Simulation summary

HSE06 on r2SCAN geometries run on SiC (F-43m), interstitial copper atom at an extrinsic-type stacking fault lying in the (111) plane, defect charge of +1 (remark: not checked against measurements) finished: segregation energy (on the lowest site in or beside the fault, negative if bound, from the side of the polar fault on which the guest's energy is lower) = 0.141 eV
r2SCAN+rVV10 run on OH-covered amorphous SiO2 (4.1 nm⁻²), etch step (*O)3SiF + HF(g) + H2O(g) → (*O)2SiF2 + *OH + H2O(g) (HF breaking the Si-O back bond, with H2O as the proton's relay), initial bond lengths at one Si site: Si–F 1.58 Å, Si–O 1.60, 1.61, 1.63 Å, cell area 1.45 nm² (remark: not checked against measurements; one patch of a glass that a learned potential made; one site of one small amorphous model; the reference surface relaxed to a lower form; the surface is metastable, as it has a lower form) finished: co-adsorption energy of both molecules before reaction (negative if bound) = -1.28 eV, reaction energy (from the separated reactants to the separated products) = -1.38 eV, reaction energy (from the separated reactants to the adsorbed products, before desorption) = -2.08 eV, desorption energy of the gaseous product = 0.70 eV
r2SCAN with HSE06 band edges run on monoclinic HfO2, Mo on the Hf site, optimal growth conditions for doping, Mo at 0 eV and Hf at -5.07 eV on a chemical-potential scale where the pure elements are 0 (remark: not checked against measurements) finished: formation energy with Fermi level at valence band top (charge +2) = -4.03 eV, formation energy with Fermi level at valence band top (charge +1) = -1.92 eV, formation energy with Fermi level at valence band top (charge 0) = 0.74 eV, formation energy with Fermi level at valence band top (charge -1) = 4.68 eV, formation energy with Fermi level at valence band top (charge -2) = 10.24 eV, formation energy with Fermi level at valence band top (charge -3) = 15.69 eV
ωB97M-V/SMD//B3LYP-D4 run on intermediate minimum along the reaction coordinate for Si–N scission by HF in the water-solvated SiBN model cluster Si(OH)3-NHBH2, 3 further explicit waters, etchant at 1 mol/L, associative path; at this point: adduct finished: Si-N Wiberg bond order (bond to the leaving group) = 0.66, intrinsic atomic orbital charge on the central Si = 1.89 e, intrinsic atomic orbital charge on the leaving N = -0.95 e, Si-F Wiberg bond order (new bond) = 0.47
DD-PBE0 run on interstitial H in amorphous In-Ga-Zn-O with an In:Ga:Zn atomic ratio of 1:2:1, averaged over sites (remark: a learned potential made the glass; leaves out levels buried in the valence band, so may be too shallow) finished: filled Kohn-Sham level of H relative to the conduction band minimum (charge -1) = -3.34 eV
B2GP-PLYP-D3(BJ)//ωB97X-D3(BJ) run on gas-phase DEA channel Ru(CO)3(OH2) + e⁻ → Ru(CO)2(OH2)⁻ + CO (remark: not checked against measurements) finished: thermochemical threshold energy at 0 K = 0.62 eV
ωB97X-D3(BJ) run on the reactant complex of the gas-phase abstraction Ru(C2H5)Cp(CO)2 + H → Ru(C2H4)Cp(CO)2 + H2, doublet finished: C-H distance (bond that the reaction breaks) = 1.11 Å, C-H Mayer bond order (bond that the reaction breaks) = 0.96, H-H distance (bond that the reaction forms) = 5.46 Å, H-H Mayer bond order (bond that the reaction forms) = 0.00
RPBE//r2SCAN+rVV10 run on Mo(110) whose terrace holds 3.6 Cl atoms per nm², etch step *MoOCl3 + *Cl → MoOCl4(g) (the Mo is an adatom, and takes Cl from the terrace), 1.12 nm^2 surface supercell (remark: not checked against measurements; its electronic state is in doubt) finished: reaction energy (to the separated products) = 4.21 eV, reaction energy (to the adsorbed product in its lowest form found) = 0.52 eV